Calculated properties

Within r²SCAN+rVV10, triclinic MgSnGe2Cl8 (P-1, #2) is found to have a formation energy of -1.28 eV/atom.

Within r²SCAN, cubic LaNiSb (F-43m, #216) is found to have a formation energy of -0.94 eV/atom.

cubic BaFe4Sb12 (Im-3, #204) was studied in r²SCAN, where its formation energy equals -0.12 eV/atom.

Within r²SCAN, monoclinic Sr3In3Sn (C2/m, #12) is found to have a formation energy of -0.58 eV/atom.